First-principles data

Crystal; Theory; Remark; Result
glassy B0.42Zn0.4Si0.18O1.39; DFT (r2SCAN); a learned potential made the glass; static dielectric constant ε0 7.17
glassy aluminum yttrium oxynitride (Al0.69Y0.31O0.913N0.391); r2SCAN+rVV10; a learned potential made the glass; "mass density (ρ) 3.771 g/cm^3; Young's modulus E 138 GPa; average cation coordination number 4.68; mean bond distance 2.015 Å; formation energy -2.79 eV atom⁻¹"
glassy Hf0.86Si0.14Ox; DFT (r2SCAN); a learned potential made the glass; static dielectric constant ε0 15.9
glassy Bi0.5Ta0.34Zr0.16O1.92; r2SCAN with HSE06's shift; a learned potential made the glass; "theoretical Tauc band gap 3.62 eV; optical constant n at 633 nm 2.271"
glassy Al0.43B0.29Zr0.19Si0.09O1.64; r2SCAN+rVV10; a learned potential made the glass; "mass density (ρ) 3.202 g/cm^3; Young's modulus E 100 GPa; average cation coordination number 4.38; mean bond distance 1.791 Å; formation energy -3.06 eV atom⁻¹"
glassy Ge0.34S0.34Se0.24Si0.08; DFT (r2SCAN); a learned potential made the glass; static dielectric constant ε0 11.6
glassy Se0.95Ge0.05; DFT (r2SCAN); a learned potential made the glass; static dielectric constant ε0 8.29
glassy silica; DFT (r2SCAN); a learned potential made the glass; static dielectric constant ε0 3.70
a-Ca0.68Zr0.2Cu0.12; DFT (r2SCAN); a learned potential made the glass; "mass density (ρ) 2.522 g/cm^3; average coordination number Z 12.1; mean bond distance 3.628 Å; formation energy 0.114 eV atom⁻¹"
glassy Se0.45S0.28Ge0.17Ag0.1; r2SCAN with HSE06's shift; a learned potential made the glass; optical constant n at 1550 nm 2.651
amorphous Ge20Sb7S50Te23; r2SCAN with HSE06's shift; "a learned potential made the glass; this method failed a lab check: Tauc gap, between like materials"; theoretical Tauc band gap 1.36 eV
a-Co0.69Fe0.18B0.13; DFT (r2SCAN); a learned potential made the glass; "mass density (ρ) 8.315 g/cm^3; average coordination number Z 12.3; mean bond distance 2.454 Å; formation energy 0.0461 eV atom⁻¹"